Within LDA, PbWTe3 (space group P-1) is found to have a ΔHf of -0.18 eV per atom.
Within r2SCAN, In2PbO5 (space group #63) is found to have a ΔHf of -1.47 eV per atom.
HfTaC2 (space group P4/nmm) was studied in r2SCAN, where its ΔHf equals -0.90 eV per atom.
Al2BeC2 (space group #1) was studied in PBEsol, where its ΔHf equals -0.12 eV per atom.
Zn3BaS4 (space group #152) was studied in r²SCAN+rVV10, where its ΔHf equals -1.31 eV per atom.
Mn3ScN4 (space group Pm-3m) was studied in r2SCAN, where its ΔHf equals -0.94 eV per atom.
SrRhAl2 (space group Cmcm) was studied in r2SCAN, where its ΔHf equals -0.68 eV per atom.
CuSiAsTe (space group #31) was studied in r2SCAN, where its ΔHf equals -0.09 eV per atom.
ZnYAsO (space group #186) was studied in r²SCAN+rVV10, where its ΔHf equals -1.95 eV per atom.
Nb3TiO4 (space group #164) was studied in r2SCAN, where its ΔHf equals -1.87 eV per atom.
Ga2Pd2Ca (space group #139) was studied in r2SCAN, where its ΔHf equals -0.76 eV per atom.
BeMnV5Si (space group #25) was studied in r2SCAN, where its ΔHf equals -0.25 eV per atom.
GaSnTaO6 (space group P42nm) was studied in r²SCAN0, where its ΔHf equals -2.42 eV per atom.
Within r2SCAN, TaW2N3 (space group P3121) is found to have a ΔHf of -0.65 eV per atom.
In experiments on NaO2 (NaCl type, Fm-3m), the formation enthalpy is -260 kJ/mol. sodium hyperoxide (space group #58) was studied in r²SCAN+rVV10, where its ΔHf equals -0.90 eV per atom.
Ga2Zn2S5 (space group #1) was studied in r2SCAN, where its ΔHf equals -0.88 eV per atom.